First-principles data

| Formula | Case | Functional | Remark | Change in the electrostatic potential offset (upper vacuum plateau minus lower) [mV] | Magnitude of ΔP_2D/2 on switching (out-of-plane dipole per unit area) [pC/m] |
|---|---|---|---|---|---|
| SnSSe over ZrSe2 (Se, Sn and S planes from the bottom up) under AbC AbC-to-AbC BcA sliding | sites lettered from the bottom, anions in capitals, strained to a common lattice | HSE06-D3(BJ) on r2SCAN+rVV10 geometries | not checked against measurements | -60.9 | 0.270 |